Cu(dmap)2 adsorbed on Al-terminated θ-CuAl2(001) precovered with 1.1 dmap per nm², 1.83 nm² cell, dmap: 1-dimethylamino-2-propoxide by optB88-vdW//rev-vdW-DF2 (remark: the same calculation in rev-vdW-DF2 missed its lab check on clean surfaces; the surface itself rearranges) -> chemisorption or physisorption energy (negative if bound) -4.67 eV, ΔE$_{ads}$ relative to the clean surface (positive = weaker adsorption) 0.17 eV
dissociation of adsorbed CH$_{2}$C into adsorbed CHC and H on Rh(111) by r²SCAN+rVV10//rev-vdW-DF2 (remark: the same calculation in rev-vdW-DF2 missed its lab check; the slab's lower magnetic state isn't used) -> reaction barrier measured from the adsorbed reactant 1.17 eV
beta-Ga2O3 (C2/m), C on O's site, on the O site with 4 Ga neighbours at a mean 2.01 Å, net spin 1 μB at charge -1 and 0 μB at charge -2, in a metastable form at charge -1 by HSE06 (remark: the host also self-traps holes; such energies were too low in their lab check) -> vertical emission energy for recombination of a valence band hole with the defect in charge state -2 2.24 eV
dehydrated amorphous SiO$_{2}$ with strained, exposed Si sites and 1.4 free OH/nm², C atom (in CH3; bonded to 3 H, and to Si of the surface) of reacted HfCp2Me2 (split into C11H13Hf (on O) and CH3 (on Si)), coverage 0.69 per nm² by PBEsol ΔSCF on r²SCAN+rVV10 geometries (remark: its lab check passed, but had no case like this; one small patch, and a learned potential made the glass; the surface is metastable, as it has a lower form; other products may be lower) -> C 1s BE (vs. E$_{vac}$ of the adsorbate-free surface, one-point calibration to experiment) 290.03 eV
SiH$_{3}$OC(CH$_{3}$)(CHC(CH$_{3}$)(O))* → SiH$_{2}$OC(CH$_{3}$)(CHC(CH$_{3}$)(O))* + H* on the Si-terminated (011) surface of MnP-type RhSi (b < a < c) by harmonic transition-state theory on r²SCAN+rVV10//rev-vdW-DF2 (remark: the same calculation in rev-vdW-DF2 missed its lab check on barriers; a lower, chelated state may have been missed; the saddle is mainly another motion than the bond's breaking) -> log10(k$_{1}$/s⁻¹), forward step, T = 200 °C 12.0, log10(k$_{1}$/s⁻¹), forward step, T = 300 °C 12.1, log10(k$_{1}$/s⁻¹), forward step, T = 400 °C 12.2
monoclinic hafnium oxide, ($\mathrm{H_{i}}$–$\mathrm{Sn_{Hf}}$) defect complex, charge 0, spin 1/2, about C1 symmetry, nucleus: Sn with 6 O at 2.05 to 2.34 Å, part of the defect and with the most spin by PBEsol on HSE06 geometries (remark: this charge is never the stable one) -> integrated spin magnetization in the atom's Voronoi volume 0.359 electrons
the gas-phase reaction SiI3OC(CH3)(CHC(CH3)(O)) → CH3C(O)CHCCH2 + SiI3OH by r²SCAN-D4//PBE0-D3(BJ) (remark: not checked against measurements) -> ΔH$_{r}$(T = 298 K) 141.4 kJ/mol
Ir on Ti's site in amorphous TiSi, mean over sites by RPBE on r²SCAN geometries (remark: not checked against measurements; a learned potential made the glass) -> substitutional energy with respect to bulk iridium and bulk titanium -0.04 eV
CH$_{3}$CCH on Ru(10-15) by detailed balance with unit sticking on RPBE//rev-vdW-DF2 (remark: the same calculation in rev-vdW-DF2 missed its lab check on binding energies) -> log10(k$_{d}$/s⁻¹) for desorption at 200 °C -6.2, log10(k$_{d}$/s⁻¹) for desorption at 300 °C -2.2, log10(k$_{d}$/s⁻¹) for desorption at 400 °C 0.7
a-Si$_{3}$N$_{4}$ with an areal density of 4.3 per nm² for NH$_{2}$ and 4.3 per nm² for NH, reaction [C4H7O2]* + HfCp(NMe2)3 → NMe2* + [C4H7O2]Hf(C5H5)(NMe2)2 (HfCp(NMe2)3 = (cyclopentadienyl)tris(dimethylamido)hafnium) at a full inhibitor layer of butanoic acid (bound by nPrCOOH + NH2* → C4H7O2* + NH3; 4.3 per nm²), 1.16 nm² cell, gas at 10 Pa by transition-state theory on optB88-vdW//r²SCAN+rVV10 (remark: not checked against measurements; from a constrained structure, not a true saddle; its edge-sharing tetrahedra may be unusually reactive; one patch of a glass that a learned potential made; the final products' energy is unknown; the slab has a lower form; with estimated vibrations) -> base-10 logarithm of the per-site net rate in s⁻¹ at 150 °C, assuming no competing reactions -73.3, base-10 logarithm of the per-site net rate in s⁻¹ at 250 °C, assuming no competing reactions -60.1, base-10 logarithm of the per-site net rate in s⁻¹ at 350 °C, assuming no competing reactions -51.1
hydroxylated (0001) surface of α-Al$_{2}$O$_{3}$ at a bridging OH coverage of 15.3 nm⁻², band of the O-H stretch of hydrogen-bonded OH bonded to two Al (mixed with the O-H stretch of weakly hydrogen-bonded OH bonded to two Al; the highest in wavenumber of 3 such; one mode per cell) at the reacting site after the step O-H* + SiMe3Cl → O-SiMe3* + HCl, 1.4 nm² cell by rev-vdW-DF2 (remark: not checked against measurements; the product may have lower forms) -> IR band intensity per simulation cell (electric field along the surface normal) 91 km/mol
wurtzite GaN with Zn on 12.5% of the cation sites and Ti on 12.5% of the cation sites, stress-free, one quasi-random Ga36Zn6Ti6N48 cell by r²SCAN+rVV10 (remark: this method missed its lab check) -> basal-plane high-frequency permittivity ε$_{∞}$,11, 3 ∥ c 5.97, ε∞ (E ∥ c) 6.27
HfSiO4 (I41/amd), vacancy of Hf, charge -4 by r2SCAN (remark: such values missed their lab check) -> initial-state O 1s BE shift vs. the perfect crystal (avg. of 4 atoms, 2.2 Å from defect center) -2.45 eV, initial-state O 1s BE shift vs. the perfect crystal (avg. of 4 atoms, 2.5 Å from defect center) -2.20 eV
gas-phase electron-impact dissociative ionization SiH$_{2}$(NSi$_{2}$H$_{6}$) + e⁻ → H⁺ + SiH(NSi$_{2}$H$_{6}$) + 2e⁻ by r²SCAN-D4//ωB97X-D3(BJ) (remark: not checked against measurements) -> thermodynamic threshold energy at 0 K 16.16 eV
tetragonal (P42/nmc) ZrO2 with La on 12.5% of the cation sites, Si on 6.25% of the cation sites and compensating vacancies on 3.12% of the O sites, stress-free, one quasi-random Zr26La4Si2O62 cell by r²SCAN+rVV10 (remark: this method missed its lab check; the polar phase is strongly distorted; the tetragonal cell is distorted, and is tetragonal only on average) -> ΔE relative to the polar Pca2_1 phase -67.2 meV per formula unit
silicon, $\mathrm{Re_{i}}$, charge 0, spin 1/2, about D2 symmetry, nucleus: Si with 4 Si at 2.36 Å, 6.08 Å from the atom with the most spin, mean of 8 alike by r²SCAN on HSE06 geometries (remark: sensitive to the k-mesh) -> integrated spin magnetization in the atom's Voronoi volume 0.005 electrons
free pair of neutral manganese and lutetium atoms, lowest electronic state found, spin-unrestricted by scalar-relativistic PBE0 (remark: unlike r2SCAN's) -> net number of unpaired electrons at 0.3 Å 0.00, net number of unpaired electrons at 0.35 Å 0.00
amorphous InGaZnO4, O atom (neighbours Ga at 1.90 Å (which has 4 O), In at 2.12 Å (5 O), In at 2.30 Å (5 O), In at 2.59 Å (6 O); 3.93 Å from the defect) at an O vacancy (charge +2; the missing O was bonded to 1 In, 1 Ga and 1 Zn; nearest metals In at 2.2 Å, Ga at 2.4 Å, Zn at 2.7 Å, Zn at 2.8 Å and In at 3.2 Å) by HSE06 ΔSCF on r²SCAN geometries (remark: not checked against measurements; a learned potential made the glass; without the cell's charged background, about 0.2 eV higher per unit of positive charge) -> O 1s core-level binding energy shift relative to the O average in the defect-free film 0.47 eV
gaseous Ru(CO)4(PMe3), name: tetracarbonyl(trimethylphosphine)ruthenium by r²SCAN-D4//ωB97X-D3(BJ) (remark: not checked against measurements; the ion is at best metastable) -> VDE (anion) 1.59 eV
gas-phase dissociative electron attachment e⁻ + HfCl2(NMe2) → HfCl(NMe2) + Cl⁻ by r²SCAN-D4//ωB97X-D3(BJ) (remark: not checked against measurements; the spin-orbit correction may lower a closed shell slightly too much) -> thermodynamic threshold energy at 0 K 1.92 eV
freestanding (112)-oriented tetragonal Hf$_{0.5}$Zr$_{0.5}$O$_{2}$ (P42/nmc) thin film with a thickness of 8 cation layers, indexed on a 3.6 × 3.6 × 5.2 Å cell, Hf and Zr in alternate planes, with 4 H2O taken up on each face per 37 Å² cell by LDA on r²SCAN+rVV10 geometries (remark: not checked against measurements) -> ΔE$_{bulk}$ of the parent phase relative to the m-phase (P21/c) 84.7 meV per cation
antipolar Pbca phase of Hf$_{0.5}$Zr$_{0.5}$O$_{2}$ with Yb substituted on 12.5% of the cation sites and 3.12% of the O sites vacant for charge compensation, stress-free, one quasi-random Hf14Zr14Yb4O62 cell by HSE06 on r²SCAN+rVV10 geometries (remark: not checked against measurements; 4f levels left out) -> ΔE$_{HOMO}$ relative to the polar Pca2_1 phase, aligned at the anions -0.09 eV, CBM position referenced to the CBM of the polar Pca21 phase, using anion alignment -0.09 eV
zincblende boron phosphide, $\mathrm{As_{B}}$, charge +1, 1 unpaired electron, no free-carrier scattering, 1e20 defects/cm³, 300 K, relaxation-time approximation by PBEsol (partly with r²SCAN force constants) + T-matrix and Boltzmann transport (remark: the same calculation in r2SCAN missed its lab check on dopants that give free carriers; leaves out scattering by the defect's spin or reorientation; from a small supercell, whose images affect the defect strongly) -> 50% accumulation frequency of the lattice thermal conductivity 4.7 THz, phonon mean free path at 50% cumulative thermal conductivity 180 nm
interstitial H in amorphous Ga-Zn-O with an Ga/Zn atomic ratio of 1/2, charge -1, as a hydroxyl whose O is bonded to Zn at 2.00 Å, Zn at 2.03 Å, Zn at 2.05 Å, with the next O 1.71 Å from H by r2SCAN (remark: a learned potential made the glass; this method's wavenumbers just missed their lab check) -> calculated harmonic O-H stretch frequency 3049 1/cm, O–H bond distance 0.998 Å, net Bader charge of H 0.62 e
Hf in place of Zr at the 180° domain wall on (100) in polar orthorhombic (Pca21) Hf0.5Zr0.5O2, with the tetragonal pattern kept and the polar layers in register, cations ordered in planes that alternate along c, charge 0, defect at (0.5, 0, 0.5) of the non-polar parent's cell, one defect per 51 Å² of wall, wall moving with oxygen staying in its cation tetrahedron by r²SCAN on r²SCAN+rVV10 geometries (remark: not checked against measurements; the fixed cell favours places midway through a step; depends on the cell's width) -> E$_{b}$ (wall step through the defect, easier direction) 0.316 eV, barrier to the wall stepping through the defect in the less favourable direction 0.316 eV, overall barrier to wall passage through the defect, lower-barrier direction 0.316 eV, overall DW propagation barrier across the defect site (harder direction) 0.316 eV
zinc blende Al0.67Sc0.33N with Hf on 6.25% of the cation sites and compensating vacancies on 2.08% of the cation sites, stress-free, one quasi-random Al28Sc16Hf3N48 cell by PBEsol (remark: not checked against measurements) -> a-axis length 4.575 Å
gaseous IrCl2Br⁺, quartet, cation of: bromodichloroiridium by r²SCAN-D4//ωB97X-D3(BJ) (remark: a ground state's spin is unsure) -> electronic spin-state splitting E$_{doublet}$ − E$_{quartet}$ 0.06 eV
the reaction Ni(CH3CH(CH2)NC(CH3)NCH(CH3)CH3)(iPr-amd)* → Ni(iPr-amd)* + CH3CH(CH2)NC(CH3)NCH(CH3)CH3* on Al/Ni-terminated NiAl(110), iPr-amd: N,N'-diisopropylacetamidinate by harmonic transition-state theory on r²SCAN+rVV10//rev-vdW-DF2 (remark: the same calculation in rev-vdW-DF2 missed its lab check on barriers) -> log10(k$_{1}$/s⁻¹), forward step, T = 200 °C 10.1, log10(k$_{1}$/s⁻¹), forward step, T = 300 °C 10.6, log10(k$_{1}$/s⁻¹), forward step, T = 400 °C 11.0, log10 of the backward rate constant in site⁻¹ s⁻¹ at 300 °C and unit coverages 7.9
dissociation of adsorbed CHNH$_{2}$ into CNH$_{2}$* and H* on Si-terminated NiSi$_{2}$(111) by optB88-vdW//rev-vdW-DF2 (remark: the same calculation in rev-vdW-DF2 missed its lab check) -> reaction barrier measured from the adsorbed reactant 1.50 eV
a-In–Ga–Zn–O with cation ratio In:Ga:Zn = 1:1:2, O atom (bonded to 1 In and 2 Ga; 2.40 Å from the defect) at an O vacancy (charge +2; the missing O was bonded to 1 Ga and 2 Zn; nearest metals Zn at 1.9 Å, Zn at 2.1 Å, Ga at 2.6 Å, Ga at 3.1 Å and Zn at 3.2 Å) by HSE06 on r²SCAN geometries (remark: such values missed their lab check; a learned potential made the glass) -> electric quadrupole coupling constant C_Q of the O-17 nucleus -5.19 MHz
Rh self-diffusion along the coincidence interface of Rh(111) with O-terminated α-quartz SiO2(0001), matched at 13:4 surface cells, rotated by 13.9°, SiO2 strained by -1.5% and -1.5% by r2SCAN (remark: this method missed its lab check; an idealized interface) -> activation energy for diffusion along [-101] (including any defect formation energy) 2.13 eV, activation energy for diffusion along [1-21] (including any defect formation energy) 2.13 eV
molybdenum (Im-3m), freestanding 1.82 nm (111) film, 20 atomic layers by r2SCAN (remark: not checked against measurements) -> excess energy with respect to bulk at 0 K 0.346 eV atom⁻¹, energy relative to bulk, normalised to the nominal surface area (T = 0 K) 3.22 J/m^2